DFT results

Crystal  Space group  Functional  Computed bandgap energy [eV]
Cu4ZrIn  F-43m  HISS  0.00